First-principles data

With r²SCAN, we obtain for Ti diffusion along the Σ3 (111)[1-10] symmetric tilt grain boundary in bcc W (remark: this method missed its lab check) a substitutional titanium energy relative to the most stable titanium state there of 0.00 eV, an energy of the Ti_W–V_W pair relative to the most stable Ti state there of 1.36 eV and an interstitial or interstitialcy Ti defect energy, with the most stable Ti state there as zero of 0.87 eV.